compound; space group; functional; states at the Fermi level per eV per atom of its element (Mo 4d); states at the Fermi level per eV per atom of its element (Al 3p)
intermetallic MoAl₄; Cm, monoclinic; r2SCAN meta-GGA; 1.03; 0.15